Within r2SCAN+U, Fe2GaO4 (Imma) is found to have a net spin moment of 0.00 μ_B/atom. Experimentally, Fe2GaO4 (spinel, Fd-3m) has a saturation moment per atom of 0.667 μB (slowly cooled).
Within HSE06, TlNbTeO6 (Ima2) is found to have a net spin moment of 0.00 μ_B/atom.
Within r2SCAN, La2BrCl2 (C2/m) is found to have a net spin moment of 0.00 μ_B/atom.
ThRhSb (P6_3mc) was studied in r2SCAN, where its net spin moment equals 0.00 μ_B/atom.
Tb4Nb2O11 (Cm) was studied in PBE (remark: 4f moments left out), where its net spin moment equals 0.00 μ_B/atom.
Within HSE06, RaCuScSe3 (Cmcm) is found to have a net spin moment of 0.00 μ_B/atom.
Within r2SCAN+rVV10, Sr2CoRuO6 (C2/m) is found to have a net spin moment of 0.00 μ_B/atom.
Within PBE, CsZnSbAs (P4/nmm) is found to have a net spin moment of 0.00 μ_B/atom.
Within r2SCAN+rVV10, Ba2Fe2O5 (C2/c) is found to have a net spin moment of 0.00 μ_B/atom.
Rb2Zr4O9 (R3m) was studied in r2SCAN, where its net spin moment equals 0.00 μ_B/atom.
CuSO4 (C2/c) was studied in r2SCANh, where its net spin moment equals 0.00 μ_B/atom.
Within HSE06, PbIF (P4/nmm) is found to have a net spin moment of 0.00 μ_B/atom.
MnBeGe (P6_3/mmc) was studied in r2SCAN+rVV10, where its net spin moment equals 0.00 μ_B/atom.
Within r2SCAN+D4, (SeCl3)(SeO3Cl) (P3) is found to have a net spin moment of 0.00 μ_B/atom.
Within r2SCAN, ruthenarsenite (RuAs) is found to have a net spin moment of 0.00 μ_B/atom.
Within r2SCAN, LiMgNiIn (F-43m) is found to have a net spin moment of 0.00 μ_B/atom.
BiVO4 (Cc) was studied in PBE, where its net spin moment equals 0.00 μ_B/atom.
Within r2SCAN+U, Rb2CrF4 (I4/mmm) is found to have a net spin moment of 0.00 μ_B/atom.
Within PBE, BaAuIn (Pnma) is found to have a net spin moment of 0.00 μ_B/atom.
Within r2SCAN, RbI (F-43m) is found to have a net spin moment of 0.00 μ_B/atom.
Within PBE, CuTa2WS6 (Cc) is found to have a net spin moment of 0.00 μ_B/atom.
LiNiO2 (Pna2_1) was studied in r2SCAN+U, where its net spin moment equals 0.00 μ_B/atom.
Within r2SCAN+rVV10, Ni2Ta5Se12 (C2/m) is found to have a net spin moment of 0.00 μ_B/atom.
Within r2SCAN, KTlGa2O4 (R-3) is found to have a net spin moment of 0.00 μ_B/atom.